| Compound | Space group | System | Method | Remark | Substitution energy [eV] |
|---|---|---|---|---|---|
| fergusonite NbO4Y | C2/c | Cu-for-Nb substitution, 1 out of 4 | DFT (PBEsol) | - | 11.84 |
| B1 PbS | - | N-for-S substitution, 1 out of 16 | PET-MAD-S 1.6 (machine-learned potential) | - | 3.10 |
| SrZn5 | P6/mmm | Cu substituting for Zn (6-fold site), 1 in 30 | DFT (PBEsol) | - | 0.16 |
| AsGa6Sb5 | R3 | Si-for-Ga substitution (site 4 of 4), 1 out of 12 | SevenNet-0 (machine-learned potential) | - | 0.70 |
| CaIrO3 | P6_322 | Cr-for-Ir substitution, 1 out of 6 | DFT (LDA) | doubtful: it includes the strain energy of another functional's geometry | -4.06 |
| CuLa2Mg4Pt | Amm2 | Zn-for-Cu substitution, 1 out of 4 | hybrid DFT (HSE06) | doubtful: it includes the strain energy of another functional's geometry | -0.02 |
| CuLa3S7Si | P6_3 | Ga-for-Si substitution, 1 out of 4 | DFT (PBEsol) | - | 1.22 |
| 6R-TaSe2 | R3m | Bi substituting for Se (site 1 of 4), 1 in 16 | DFT (r2SCAN) | doubtful: it includes the strain energy of another functional's geometry | 1.91 |
| post-perovskite GeMgO3 | Cmcm | Si-for-O substitution (4-fold site), 1 out of 30 | DFT (LDA) | doubtful: it includes the strain energy of another functional's geometry | 8.81 |
| fluorite-type PtSn2 | Fm-3m | Zn substituting for Pt, 1 in 8 | DFT (PBEsol) | doubtful | 1.80 |
| Sc4Zr | C2/m | Ti-for-Sc substitution, 1 out of 24 | AM05 | doubtful: it includes the strain energy of another functional's geometry | 0.30 |
| alpha-AgMgSb | - | Bi-for-Sb substitution, 1 out of 8 | hybrid DFT (HSE06) | - | 0.37 |
| GeN8Si3Sn2 | R3m | Ce-for-Sn substitution (4-fold site), 1 out of 4 | DFT (r2SCAN) | - | -1.82 |
| Au5Sn | R32 | Lu substituting for Au (next to 10 Au and 2 Sn), 1 in 20 | r²SCAN+D3(BJ)-ATM | doubtful: it includes the strain energy of another functional's geometry | -2.31 |
| Au5O2Rb7 | Immm | N-for-O substitution, 1 out of 4 | MS-PBEl | doubtful: it includes the strain energy of another functional's geometry | 3.95 |
| Sr2AlNbO6 | Fm-3m | Na substituting for Al, 1 in 4 | SevenNet-l3i5 (machine-learned potential) | doubtful | 8.07 |
| α-SrSiO3 | C2/c | Ba substituting for Sr (site 1 of 2), 1 in 6 | DFT (PBEsol) | - | 0.21 |
| Cu2CdSiS4 | Pmn21 | Mn substituting for Si, 1 in 4 | DFT (r2SCAN) | - | 0.49 |
| Y3NiAl3 | P-1 | Co substituting for Ni, 1 in 4 | DFT (PBEsol) | - | 0.31 |
| Al11NbTi4 | P4mm | Ta-for-Nb substitution, 1 out of 4 | hybrid DFT (HSE06) | doubtful: it includes the strain energy of another functional's geometry | 0.25 |
| SnGe5C2 | Cm | Al substituting for C (next to 2 Ge and 2 Sn), 1 in 8 | DFT (LDA) | doubtful: it includes the strain energy of another functional's geometry | -0.09 |
| BaIn2O4 | I4_1/amd | P-for-O substitution, 1 out of 16 | mBEEF | doubtful: it includes the strain energy of another functional's geometry | 5.29 |
| Cd6S5Se | P2/m | Te-for-Se substitution, 1 out of 4 | DFT (PBEsol) | - | 0.78 |
| Ba4GeP | Fddd | Si-for-Ge substitution, 1 out of 4 | hybrid DFT (HSE06) | doubtful: it includes the strain energy of another functional's geometry | 0.52 |
| C15 TaV2 | - | Ti-for-vanadium substitution, 1 out of 16 | PET-OMat-S (machine-learned potential) | - | 0.50 |
| Ge4Mo3Si2 | C2/m | As-for-Ge substitution (next to 3 Ge, 5 Mo and 2 Si), 1 out of 12 | hybrid DFT (HSE06) | - | 0.31 |
| BiKO2 | C2/c | Pb-for-Bi substitution, 1 out of 8 | PET-OMat-S (machine-learned potential) | - | 1.16 |
| C2HfN4Ti5 | Pmm2 | Zr-for-Ti substitution (site 5 of 5), 1 out of 20 | hybrid DFT (HSE06) | doubtful: it includes the strain energy of another functional's geometry | 0.12 |
| Al4Ti3C6 | R-3m | Hf substituting for Ti (site 2 of 2), 1 in 12 | r²SCAN+SOC | doubtful: it includes the strain energy of another functional's geometry | -0.33 |
| Cu3In2Pd3 | Pmmm | Ge-for-In substitution, 1 out of 8 | BEEF-vdW | - | 0.44 |
| Co2FeW | P4/mmm | Cu-for-Fe substitution, 1 out of 8 | SevenNet-0 (machine-learned potential) | - | 1.27 |
| InPt12Sn3 | P4/mmm | Ni-for-Pt substitution (site 1 of 5), 1 out of 24 | DFT (PBEsol) | - | 0.39 |